* cubic ordered In<sub>0.875</sub>Al<sub>0.125</sub> [Fm-3m, #225], neutral V<sub>Al</sub> defect, 32-atom simulation cell, Al-rich chemical potentials: DFT-HSE06 (remark: doubtful: it includes the strain energy of another functional's geometry) ΔE<sub>f</sub> -0.45 eV